Computed values

[DFT (r2SCAN)] Ni3Rh4Ge (I4/mmm): log moment slope with log volume = 0.68, hydrostatic bulk modulus = 226 GPa
[DFT (r2SCAN)] Ta₆PtSn (Pm3̄): log moment slope with log volume = -1.47, hydrostatic bulk modulus = 212 GPa
[DFT (r2SCAN)] MnFeGe (Pmmn): log moment slope with log volume = 0.58, hydrostatic bulk modulus = 111 GPa
[DFT (r2SCAN)] NbFe₂Ni₈ (C2/m): log moment slope with log volume = 1.03, hydrostatic bulk modulus = 206 GPa
[DFT (r2SCAN)] ZrFe₅Al₇ (Imm2): log moment slope with log volume = 1.28, hydrostatic bulk modulus = 129 GPa
[DFT (r2SCAN)] CoRh₂Zn (P4/mmm): log moment slope with log volume = 0.24, hydrostatic bulk modulus = 206 GPa
[DFT (r2SCAN)] Y₂Ru₃Zn (R3̄m): log moment slope with log volume = 2.16, hydrostatic bulk modulus = 142 GPa
[DFT (r2SCAN)] CoTeSe (P2₁3): log moment slope with log volume = 1.32, hydrostatic bulk modulus = 74.5 GPa